DFT results

crystal; symmetry; theory; result
Ca5Ag12CdTe12; P-31m, No. 162; HSEsol; "bandgap calculated with spin–orbit coupling (SOC) 0.70 eV; calculated density 6.60 g/cm^3; formation energy with respect to competing phases 17 meV/atom"
NaInGeSe4; P2_1, No. 4; r2SCAN+rVV10; "calculated density 4.18 g/cm^3; formation energy with respect to competing phases 45 meV/atom; cohesive energy 3.33 eV/atom"